DFT results

## alpha-quartz SiO2, complex of boron at the silicon position and a vacant oxygen site, charge +1, C1 symmetry, local vibrational mode: the 2nd highest of 4
HSE06 at r2SCAN's lattice results
remark: its lab check passed, but had no case like this
harmonic wavenumber: 1360 cm-1

## amorphous Al2O3 with a surface OH density of 7.2 nm⁻², surface Al atom (bonded to 5 O, and to F of the adsorbate; 2.0 Å below the adsorbate-free surface's top heavy atom) beside intact adsorbed TaF5, θ = 0.90 nm⁻²
r2SCAN+rVV10 results
remark: one small patch, and a learned potential made the glass; the surface is metastable, as it has a lower form; a bond of the surface opens
shortest bond length Al-O: 1.86 Å
longest bond length Al-O: 2.06 Å
bond length Al-F (to the adsorbate): 1.79 Å

## Cu2O(100) with bridging OH at an areal density of 5.6/nm², standing in for copper's native oxide, inhibitor layer of butanethiol (bound by BuSH + OH* → C4H9S* + H2O), 1.43 nm² supercell
r2SCAN+rVV10 results
remark: this method missed its lab check on layers' densities and losses
saturation coverage (until sites run out or further molecules gain over 0.5 eV less than the first): 5.6 molecules per nm²

## zincblende SiGe (F-43m), interstitial fluorine, an ordered alloy, charge 0, spin 1/2, about Cs symmetry, nucleus: Ge with 4 Si at 2.38 to 2.41 Å, 3.26 Å from the atom with the most spin
DD-PBE0 on HSE06 geometries results
remark: this charge is never the stable one; the isotropic part lacks core polarization
isotropic ⁷³Ge hyperfine coupling a: -16.0 MHz
axial ⁷³Ge hyperfine coupling b (A∥ = a + 2b): 0.20 MHz

## orthorhombic Cu2SnTe3 (Imm2), r2SCAN-optimized geometry with lattice parameters a < c < b
LAK + Boltzmann transport with a constant mean free path results
remark: the same calculation in r2SCAN missed its lab check; without dispersion, so weakly bound layers or chains may lie too far apart; its Fermi surface is small, so slight doping could change this greatly; it has a gap, or nearly one, in some functional, so may be no metal; a component's sign depends on the scattering that is assumed; so anisotropic that a polycrystal's value can lie far from the mean
ordinary weak-field Hall coefficient at 295 K (negative if electron-like) (field along a): -304 ×10⁻¹⁰ m³/C
ordinary weak-field Hall coefficient at 295 K (negative if electron-like) (field along b): 195 ×10⁻¹⁰ m³/C
ordinary weak-field Hall coefficient at 295 K (negative if electron-like) (field along c): -385 ×10⁻¹⁰ m³/C
ordinary weak-field Hall coefficient at 295 K (negative if electron-like) (averaged over directions): -165 ×10⁻¹⁰ m³/C

## adsorbed CH3F on Cu(111)
rev-vdW-DF2 results
C-H bond length within the adsorbate: 1.10 Å
C-F bond length within the adsorbate: 1.41 Å

## wurtzite AlN, nitrogen on the aluminum site, charge +3, spin 1/2, about Cs symmetry, nucleus: Al with 4 N at 1.88 to 1.90 Å, 4.6 Å from the atom with the most spin, mean of 2 alike
r2SCAN on HSE06 geometries results
remark: the isotropic part lacks core polarization
isotropic ²⁷Al hyperfine coupling a: 6.29 MHz
axial ²⁷Al hyperfine coupling b (A∥ = a + 2b): 1.35 MHz

## hydrogenated amorphous silicon carbonitride (SiCN:H) with 21% H (modelled as Si46N32C26H28), one NH3 molecule, at one cell's lowest site, centred 2.33 Å from the nearest atom of the undisturbed glass, closest contact N to H 2.18 Å
PBE0-D3(BJ) on r2SCAN+rVV10 geometries results
remark: not checked against measurements; the glass is a bond-switching model; for the intact gas, which may also react with the glass
solution energy (from the free gas, negative if bound): -0.70 eV